Calculated properties

When a dilute V solute in FeCo4 (I4/m) is calculated with r2SCAN, the V solution enthalpy is 0.16 eV, the enthalpy of solution of V at saturation is 0.47 eV and the lattice volume change per dissolved vanadium atom is 1.7 Å³.

We ran r2SCAN on V as a dilute alloying solute in ScZr6N8 (Fm-3m) and found that its V solution enthalpy is -1.81 eV, its enthalpy of solution of V at saturation is -0.08 eV and its lattice volume change per dissolved vanadium atom is -3.6 Å³.